Calculated properties

Crystal & Space group & System & measured & Theory & Remark & Formation enthalpy [eV/atom] \\
\hline
monoclinic RuCoIrNiSi$_{8}$ & P2/m, monoclinic & - & - & GGA-PBE & - & -0.41 \\
HInO2 & Pmn21 & - & - & revPBE & doubtful: it includes the strain energy of another functional's geometry & -1.23 \\
trigonal AuGaTe$_{2}$ & P3m1, trigonal & - & - & GGA-PBE & - & -0.18 \\
rhombohedral CdZnS$_{2}$ & R3m, rhombohedral & - & - & GGA-PBE & - & -0.71 \\
tetragonal SrFe$_{2}$As$_{2}$ & I4/mmm, tetragonal & - & - & GGA-PBEsol & doubtful: it includes the strain energy of another functional's geometry & -0.58 \\
HfZrS2Te2 & Pm & sheet, 1 layer & - & PBE+D3(BJ) & - & -1.15 \\
InGaAl4B2P8 & Pm & - & - & PET-OMat-S (machine-learned potential) & - & -0.34 \\
tetragonal InPb$_{4}$Te$_{5}$ & I4/mmm, tetragonal & - & - & GGA-PBE & doubtful: it includes the strain energy of another functional's geometry & -0.37 \\
rhombohedral Al$_{3}$GaSbAs$_{3}$ & R3m, rhombohedral & - & - & revPBE & - & -0.37 \\
monoclinic In$_{2}$Ga$_{2}$PSb$_{3}$ & C2, monoclinic & - & - & GGA-PBE & - & -0.16 \\
tetragonal HfZrAl$_{6}$ & I4mm, tetragonal & - & - & GGA-PBE & doubtful: it includes the strain energy of another functional's geometry & -0.45 \\
NiB & Pnma & - & NiB (orthorhombic, Cmcm): formation enthalpy -46.4 kJ/mol, or -0.24 eV/atom (298 K) & GGA-PBE & doubtful: it includes the strain energy of another functional's geometry & -0.27 \\